| formula | symmetry | case | functional | remark | calculated bandgap [eV] | expt. |
|---|---|---|---|---|---|---|
| SnGaBO4 | Pnma | - | hybrid DFT (HSE06) | - | 3.93 | - |
| InVO4 | I41/a, No. 88 | +1.5% [100]/[001] shear strain | hybrid DFT (HSE06) | - | 3.20 | - |
| La5InSe4 | I4/m, No. 87 | - | vdW-DF-C09 | - | 0.00 | - |
| Nb2Mo2CN2 | Imm2, No. 44 | - | DFT (r2SCAN) | - | 0.00 | - |
| lithium niobate-type ZnGeO3 | - | - | hybrid DFT (HSE06) | - | 3.63 | - |
| HI3 | P21/m, No. 11 | at 3 GPa | r2SCAN+D3(BJ) | - | 0.37 | - |
| C10H8N2 | P21/c, No. 14 | - | RS-DDH | - | 5.80 | - |
| ZrRuSi | Pnma, No. 62 | - | hybrid DFT (HSE06) | - | 0.00 | ZrRuSi (Fe2P type, P-62m): band gap = 0 eV (a metal, no gap) |
| RhSn | Pm-3m, No. 221 | - | hybrid DFT (HSE06) | - | 0.00 | - |
| HfMoNb | P4/nmm, No. 129 | - | MS2 | - | 0.00 | - |
| WMo2S2Se2Te2 | P3m1, No. 156 | biaxial ε_∥ = -1%, (0001) plane | TASK | doubtful: the smearing may have much effect on the result | 0.00 | - |
| Ni5Al | Pmmn, No. 59 | - | hybrid DFT (HSE06) | - | 0.00 | - |
| La5Cd2Sn | I4/mcm, No. 140 | biaxial ε_∥ = -3.6%, (001) plane | HSE12s | - | 0.00 | - |
| MgSiO3 | P21/c, No. 14 | biaxial ε_∥ = +2%, (100) plane | DFT (PBEsol) | - | 4.62 | unstrained MgSiO3 (enstatite, Pbca): band gap = 8.8 eV (300 K, normal-incidence specular reflectance) |
| Ca2Ir3Sn | R-3m, No. 166 | - | DFT (r2SCAN) | - | 0.00 | - |
| HfS3 | P21/m | +1% uniaxial strain along [010] | DFT (PBEsol) | - | 1.03 | unstrained HfS3 (ZrSe3 type, P21/m): optical gap = 2.8 eV (optical absorption) |